Computed values

ZB GaAs, complex formed by an As vacancy defect and Si incorporated on the Ga sublattice (VAs–SiGa), charge +1, spin 1/2, about Cs symmetry, nucleus: As with 1 Si at 2.39 Å and 3 Ga at 2.49 Å, 2.39 Å from the atom with the most spin; HSE06 hybrid DFT (remark: this charge is never the stable one; the isotropic part lacks core polarization; in a test radical the isotropic part was over 25% off the all-electron value); principal HFCC A(⁷⁵As), smallest in magnitude: 13.7 MHz; ⁷⁵As principal hyperfine coupling constant of intermediate magnitude: 19.4 MHz; largest-magnitude principal value of the ⁷⁵As hyperfine tensor: 68.7 MHz
TiI4(ads) → TiI3(ads) + I(ads) on Si-terminated C54-TiSi2(111), I-precovered at 5.9 nm⁻², 1.36 nm² cell; harmonic transition-state theory on optB88-vdW//rev-vdW-DF2 (remark: the same calculation in rev-vdW-DF2 missed its lab check on clean surfaces' barriers; the layer has a lower arrangement that the search missed; the surface itself rearranges; only an estimate, as no saddle converged; may be too fast, as any rise to the separated fragments isn't counted); log10 of the forward rate constant in s⁻¹ at 200 °C: -19.0; log10 of the forward rate constant in s⁻¹ at 300 °C: -13.6; log10 of the forward rate constant in s⁻¹ at 400 °C: -9.9; log10 of the unblocked reaction probability per gas-surface encounter at 300 °C (no blocking by the layer): -24.4
wurtzite GaN, complex formed by a N vacancy defect and S incorporated on the N sublattice (VN–SN), charge 0, Cs symmetry, local vibrational mode: the 3rd highest of 3, in a phonon gap; PBEsol at r2SCAN's lattice (remark: its lab check passed, but had no case like this; the structure may be metastable in r2SCAN); harmonic frequency: 344 1/cm
Pca2₁ Hf0.5Zr0.5O2 with 6.25% Tb on cation sites, compensated by vacancies on 1.56% of O sites, stress-free, one quasi-random Hf15Zr15Tb2O63 cell, uniform polarization reversal with oxygen crossing the cation planes, through Pbcm; r2SCAN+rVV10 (remark: 4f levels left out); volume per cation site at the transition state: 33.18 Å3; theoretical bandgap energy (at the transition state): 3.85 eV
H2S/zb-ZnS(110) (one molecule per top-layer Zn, 1/3 dissociated into SH and H), band of the Mo-O stretch of O bonded to Mo (the lower in wavenumber of 2 such; one mode per cell) at the reacting site after the step S-H* + MoO2Cl2 → S-MoO2Cl* + HCl, 1.2 nm² cell; DFT (PBEsol) (remark: not checked against measurements; the product may have lower forms; rough, from few k-points); IIR per cell (in-plane, x + y): 400 km/mol
gas-phase abstraction pathway from IrH(CO)4 + Cl to Ir(CO)4 + HCl; transition-state theory with Eckart tunneling on ωB97M-V//ωB97X-D3(BJ) (remark: not checked against measurements; in ωB97M-V at 300 °C it's limited by collisions, so only an upper bound; overstated, as the saddle lies below the reactants; strong spin-orbit coupling is left out); log10(k∞/cm³ molecule⁻¹ s⁻¹) at 100 °C: -9.4; log10(k∞/cm³ molecule⁻¹ s⁻¹) at 200 °C: -9.4; log10(k∞/cm³ molecule⁻¹ s⁻¹) at 300 °C: -9.3; log10(k∞/cm³ molecule⁻¹ s⁻¹) at 400 °C: -9.3
Pca2₁ HfO2 with 6.25% Gd on cation sites, compensated by vacancies on 1.56% of O sites, (111) film at -2% biaxial strain, one quasi-random Hf30Gd2O63 cell, lowest unconstrained path found for polarization reversal in 32 formula units; r2SCAN meta-GGA (remark: not checked against measurements); polarisation switching barrier: 39.4 meV per formula unit
Si2N2O (Cmc21), Al on Si's site next to interstitial H, in its lowest form at each charge; HSE06 hybrid DFT (remark: the pair may not be bound; not checked against measurements); min eig(Pij), elastic dipole tensor, q = -2, EF − E_VBM = 0 (positive for expansion): 3.5 eV; intermediate principal value of the elastic dipole tensor (positive = expansive) for charge state -2, Fermi level at the VBM: 14.7 eV; highest principal component of the elastic dipole tensor, P_max (charge state -2, Fermi level at the valence band maximum, positive for expansion of the host): 16.8 eV